Q: What does MS1 give for the Pb_{Cu} defect in CuCrO2 (Cmcm) (1 of 8 replaced) (remark: doubtful: it includes the strain energy of another functional's geometry)?
A: The substitution energy E_sub is 1.5 eV.

Q: What does HISS give for the Au_{Sb}^{0} defect in RbKAuSb (Ama2) (32-atom host supercell)?
A: The computed maximum bandgap in the neighbourhood of the Fermi energy is 0.899 eV and the computed energy gap between occupied and unoccupied states is 0.899 eV.

Q: What does SevenNet-0+D3(BJ) (machine-learned potential) give for In3GaSe2S2 (Pm)?
A: The bulk elastic modulus is 32 GPa.

Task: estimate the r2SCAN-L result for CoAgAl2 (P-3m1) (remark: doubtful).
Answer: mean Fermi velocity ⟨vF⟩ 5.075 10⁵ m/s

Task: estimate the r2SCAN result for a neutral H interstitial in HfCo4Zn8 (C2/m) (26-atom cell, from the pure elements).
Answer: formation energy E_f 0.0 eV

Q: What does HSE06 give for SnGe(100) surface (P21) (H-terminated 12.6 Å slab)?
A: The EA is 4.0 eV.

Task: estimate the r2SCAN+D3(BJ) result for HfTi2SnS8 (P3m1).
Answer: computed maximum bandgap in the neighbourhood of the Fermi energy 0.622 eV and computed energy gap between occupied and unoccupied states 0.622 eV

Task: estimate the HISS+SOC result for HgSe (Pmmn).
Answer: computed energy gap 0.5 eV
In the lab, HgSe (F-43m) shows a band gap of 0.0 eV (zero-gap material).

Task: estimate the PBEsol result for Mg5CdS6(010) surface (C2/m) (t_film = 16.6 Å).
Answer: surface energy σ 1.0 J/m^2

Q: What does PBEsol give for the In_{Ti}^{0} defect in TiPdIn (P63/mmc) (36-atom host supercell)?
A: The near-Fermi-level density of states (DOS, window half-width ≈ 0.4 eV) is 0.706 states/eV per atom.

Q: What does r2SCAN give for a neutral Ga vacancy (site 1 of 2) in Ga3AlSb4 (C2221) (32-atom cell, from the pure elements) (remark: doubtful)?
A: The formation energy E_f is 2.8 eV.

Task: estimate the r2SCAN result for the V_{P}^{0} defect in Zr5Pb3P (P63/mcm) (vs. pure elements, 36 atoms/cell).
Answer: formation energy E_f 2.5 eV